Formula  Space group  System  Theory  Remark  Result
Ta3WO6  R3  -  r2SCAN+D3(BJ)-ATM  -  formation energy -2.10 eV/atom
MgPd3Ag2  P-3m1, No. 164  -  HSEsol  -  density of states within about 0.2 eV of the Fermi level 0.162 states/eV per atom
Sr2PdO4  Cmmm, No. 65  -  DFT-PBEsol  -  formation energy -1.87 eV/atom
Ga6AsP2Sb3  C2/m  -  DFT-PBEsol  -  formation energy -0.03 eV/atom
TiTaAl2  Cmmm  -  DFT-PBEsol  -  transverse speed of sound in a polycrystal 3.118 km/s; elastic Debye temperature 410.6 K
Cd3ZnSe3Te  Pm  -  DFT-r2SCAN  -  lowest optical phonon at the zone centre (negative if imaginary) 34.82 cm⁻¹
Hf2ZrTe4SSe  Cm, No. 8  -  r2SCAN+D3(BJ)  -  mean distance from S to its 3 nearest neighbours 2.552 Å; mean distance from Te to its 3 nearest neighbours 2.886 Å
Mo2IrRh  P4/mmm, No. 123  -  HSEsol  -  computed band gap 0.00 eV
β-barium hexafluorozirconate  -  +3% biaxial strain in the (001) plane, other dimensions held  DD-r2SCANH  -  computed smallest direct gap 11.88 eV
KRbHgTe  F-43m, No. 216  -  SevenNet-0+D3(BJ) (machine-learned potential)  -  longitudinal speed of sound in a polycrystal 2.245 km/s; transverse speed of sound in a polycrystal 1.052 km/s; elastic Debye temperature 106.6 K
SrAg2PbCl6  R-3  at 1.5 GPa  DFT-r2SCAN  without LO-TO splitting  highest zone-center phonon 240 cm-1
silica  C222_1, No. 20  +3% uniaxial strain along [001]  optB88-vdW  -  energy relative to the unstrained cell 2.786 meV/atom; uniaxial stress, positive in tension 1.726 GPa